Compound  Symmetry  Method  Computed E$_{gap}$ [eV]
ReMg$_{4}$N$_{5}$  I4, No. 79  DD-r²SCANH with spin-orbit coupling  2.2
MgLu$_{2}$O$_{4}$  Fd-3m, No. 227  r²SCANh  5.2
TiCu$_{4}$S$_{4}$  I-42m, No. 121  HSE06 with spin-orbit coupling  2.5
AgBaSb  P-6m2, No. 187  hybrid DFT (HSE06)  0.4
NiCoMnAs  P4/nmm, No. 129  DFT (PBE)  0.0
GaSrBO$_{4}$  Cc, No. 9  DD-r²SCANH with spin-orbit coupling  7.4
calcite-type VBO$_{3}$  R-3c, No. 167  hybrid DFT (HSE06)  2.8
CdKCsO$_{2}$  Pnma, No. 62  DFT (r2SCAN)  2.0
Ca2Al2O5  Ima2  hybrid DFT (HSE06)  5.3
TcMnBa$_{2}$O$_{6}$  P-6m2, No. 187  r²SCAN+U  1.7
Rb4Au4CdTl  C2/m  DFT (r2SCAN)  0.0
Cs2RbLiS2  P21/m  hybrid DFT (HSE06)  3.1